DFT results

We ran PET-OMAD-S (machine-learned potential) on rhombohedral Mo₂AuC (R3m, rhombohedral) and found that its bulk modulus is 223 GPa. We ran DFT (PBEsol) on orthorhombic CSi₅ (Imm2, orthorhombic) and found that its bulk modulus is 116 GPa. When VInO3 (R-3) is calculated with CHGNet 0.3.0 (machine-learned potential), the bulk modulus is 132 GPa. When tetragonal ordered LaW₂PbSi₀.₅Ge₀.₅C (I4mm, tetragonal) is calculated with DFT (PBEsol), the bulk modulus is 138 GPa.